First-principles data

HSE run on CuHgInTe3 (Cm), (010) surface, 8.9 Å film finished: CBM depth below vacuum = 3.8 eV
HSE run on tetragonal Hf2NiZnN (hafnium nickel zinc nitride) (P4/nmm), (100) slab, 6.8 Å film finished: calculated band gap = 0.0 eV
r²SCAN run on Y3Pd2Zn (P4/mmm), Li substituting for Pd, 1 in 8 finished: unit-cell edge length a = 3.547 Å, lattice constant c = 10.47 Å, avg. dopant–NN distance (14 neighbors) = 3.262 Å, atomic volume change ΔΩ/Ω_0 = 0.926 %
HSE run on tetragonal Ti-Fe compound Ti4Fe(100) surface (I4/m), 7.1 Å film finished: density of electronic states g(E) within roughly 0.2 eV on either side of the Fermi level = 0.821 states/eV per atom
BEEF-vdW run on tetragonal BeAg2SnS4 (beryllium silver tin sulfide) (I-4) finished: conduction-band effective mass = 0.19 m_0
r²SCAN run on InNH5OF4 (P-1), neutral H vacancy (site 3 of 5), 24-atom cell, from the pure elements finished: defect formation enthalpy ΔH_f = 2.9 eV
r2SCAN+rVV10 run on orthorhombic Sc6Zn5Si (scandium zinc silicide) (Cmmm), neutral Sc_Zn (site 2 of 3), 36-atom cell finished: density of electronic states g(E) within roughly 0.4 eV on either side of the Fermi level = 0.747 states/eV per atom
HSE run on tetragonal BaMn2PAs(100) surface (I4mm), 7.6 Å film (remark: doubtful: it includes the strain energy of another functional's geometry) finished: surface energy γ = 0.9 J/m2
BLYP run on rhombohedral Ti2InS (titanium indium sulfide) (R3m) finished: density of electronic states g(E) within roughly 0.4 eV on either side of the Fermi level = 0.794 states/eV per atom
r2SCAN+D3(BJ)-ATM run on orthorhombic In3Al3P2As4 (C222) finished: average high-frequency dielectric constant = 9.256, long-wavelength refractive index n_∞ averaged over polarisation directions = 3.042
r2SCAN+rVV10 run on orthorhombic MgMn2O4 (magnesium manganese oxide) (Fddd), Pt_Mn, 1 in 8 finished: net magnetic moment of the simulation cell (spin only) = 3 μ_B, highest spin magnetic moment among all atomic sites = 3.412 μ_B
PET-OMat-S (machine-learned potential) run on tetragonal Pd-Zn-Bi compound Pd12Zn3Bi (P4/mmm), neutral Vac_Pd (site 2 of 5), 32-atom cell, from the pure elements finished: defect formation enthalpy ΔH_f = 0.7 eV
HSE run on ZrTi3Se8 (zirconium titanium selenide), two-dimensional (2D) nanosheet finished: CBM depth below vacuum = 5.2 eV
BEEF-vdW run on cubic Y4Si3 (yttrium silicide) (I-43d), neutral Vac_Y, 28-atom cell, Si-rich (remark: doubtful: it includes the strain energy of another functional's geometry) finished: defect formation enthalpy ΔH_f = 2.4 eV
GGA-PBEsol run on Li6TaNbO8 (Pm) finished: VRH shear modulus G = 22.47 GPa, Young's modulus (Voigt–Reuss–Hill average) = 59.15 GPa, highest zone-center phonon frequency of the computed cell = 831.5 cm-1, energy of mixing ΔE_mix (reference states: Li3NbO4 and Li3TaO4, both in space group Pmn21) = -0.001 meV/atom, polycrystalline Poisson's ratio ν (Hill average) = 0.316, polycrystalline longitudinal sound velocity = 4.495 km s⁻¹
PBEsol+D3 run on orthorhombic MgZnO2 (magnesium zinc oxide) (Pna21), (100) slab, 5.7 Å film finished: ionization energy = 5.7 eV
HISS run on monoclinic Ga3Al5As6Sb2 (Cm) finished: calculated largest energy gap near the Fermi level = 1.020 eV, calculated E_LUMO − E_HOMO = 1.020 eV
r2SCAN+rVV10 run on rhombohedral CuCo3Ni2S8 (copper cobalt nickel sulfide) (R3m), neutral Cu_Co, 28-atom cell finished: density of electronic states g(E) within roughly 0.4 eV on either side of the Fermi level = 0.490 states/eV per atom
GGA-PBEsol run on Nb3Mo2Ru (Cmmm) finished: calculated band gap = 0.0 eV
r2SCAN+SOC run on Ca3RhZn3 (P-1), Cu substituting for Zn (3-fold site), 1 in 12 (remark: doubtful: it includes the strain energy of another functional's geometry) finished: substitution energy E_sub = 0.7 eV
r²SCAN run on tetragonal Ta-Ni compound TaNi8 (I4/mmm), Co_Ni (next to 11 Ni and 1 Ta), 1 in 24 finished: substitution energy E_sub = 0.2 eV
HSE run on rhombohedral Mg2GeO4 (R-3) finished: calculated band gap = 5.3 eV [experimental value: Mg2GeO4 (spinel, Fd-3m): optical gap 5.1 eV (film, spectroscopic ellipsometry)]
r²SCAN run on L12 Ni3Ge (Pm-3m), (111) surface, 8.1 Å film finished: average nearest-neighbor distance = 2.468 Å, separation of the film's two opposite outermost atomic planes = 6.252 Å, shortest interatomic distance = 2.462 Å
r2SCAN+rVV10 run on CaZn2TeO6 (R3), S substituting for O (site 1 of 2), 1 in 24 (remark: doubtful: it includes the strain energy of another functional's geometry) finished: substitution energy E_sub = 2.8 eV